r²SCAN+U predicts that Gd2Mo2O7 [I41/a] has a density of 7.35 g/cm³ and an energy above competing phases of -30 meV/atom.
r²SCAN+rVV10 gives CuGa5O8 [#216] a density of 6.27 g/cm³, an energy above competing phases of 78 meV/atom, a cohesive energy of 4.91 eV/atom and a states at Fermi level of 0.20 per eV per atom.
r²SCAN+U predicts that CrSnAsO6 [P312] has a density of 6.17 g/cm³ and an energy above competing phases of 29 meV/atom.
r2SCAN meta-GGA predicts that Sn3Te4 [#12] has a density of 6.25 g/cm³, an energy above competing phases of 7 meV/atom, a cohesive energy of 2.90 eV/atom and a states at Fermi level of 0.51 per eV per atom.
r²SCAN+rVV10 predicts that As4Be2SiSn [#82] has a density of 4.73 g/cm³, an energy above competing phases of 14 meV/atom and a cohesive energy of 3.79 eV/atom.
r²SCAN+rVV10 gives AlC3Cl5NS2 [#2] a density of 2.04 g/cm³, an energy above competing phases of 92 meV/atom and a cohesive energy of 4.32 eV/atom.
r2SCAN meta-GGA predicts that CaMo5O8 [#14] has a density of 6.70 g/cm³, an energy above competing phases of -53 meV/atom and a cohesive energy of 5.92 eV/atom.
r2SCAN meta-GGA predicts that Gd4N2Se3 [#12] has a density of 6.99 g/cm³, an energy above competing phases of -30 meV/atom and a cohesive energy of 5.74 eV/atom.
r2SCAN meta-GGA gives orthorhombic AgGaS2 a density of 4.64 g/cm³, an energy above competing phases of -68 meV/atom and a cohesive energy of 3.52 eV/atom. Measurements on AgGaS2 (chalcopyrite, I-42d) find a density of 4.7 g/cm³ (298 K).
r2SCAN meta-GGA predicts that CoMnRu14 [#123] has a density of 11.86 g/cm³, an energy above competing phases of 160 meV/atom, a cohesive energy of 5.87 eV/atom and a states at Fermi level of 1.02 per eV per atom.
r²SCAN+rVV10 predicts that BaAu5 [P6/mmm] has a density of 14.26 g/cm³, an energy above competing phases of -39 meV/atom, a cohesive energy of 4.01 eV/atom and a states at Fermi level of 0.48 per eV per atom.
r²SCAN+rVV10 predicts that AlAsGa2Te3 [#8] has a density of 5.18 g/cm³, an energy above competing phases of 37 meV/atom and a cohesive energy of 3.31 eV/atom.